DFT results

Nd-doped polar orthorhombic HfO₂ (Pca2₁) with Nd on 6.25% of cation sites and charge-compensating vacancies on 1.56% of O sites ((001) film, ε_xx = ε_yy = -2%, single SQS cell (Hf₃₀Nd₂O₆₃)) was studied in r²SCAN+rVV10, where its average Bader charge of Nd equals 2.19 e, its average Bader charge of Hf equals 2.72 e and its average Bader charge of O equals -1.36 e.
P42/nmc tetragonal Hf₀.₅Zr₀.₅O₂, Nd on 12.5% of cation sites, compensating O vacancies on 3.12% of O sites (stress-free, Hf₁₄Zr₁₄Nd₄O₆₂ SQS supercell, one configuration) was studied in r²SCAN+rVV10, where its average Bader charge of Nd equals 2.22 e, its average Bader charge of Hf equals 2.73 e, its average Bader charge of Zr equals 2.69 e and its average Bader charge of O equals -1.37 e.
tetragonal (P42/nmc) ZrO2 with Nd on 6.25% of the cation sites and compensating vacancies on 1.56% of the O sites (clamped to the polar phase's (001) plane at +2% biaxial strain, in its own lowest orientation, one quasi-random Zr30Nd2O63 cell) was studied in r²SCAN+rVV10 (remark: the tetragonal cell is distorted, and is tetragonal only on average), where its average Bader charge of Nd equals 2.23 e, its average Bader charge of Zr equals 2.68 e and its average Bader charge of O equals -1.35 e.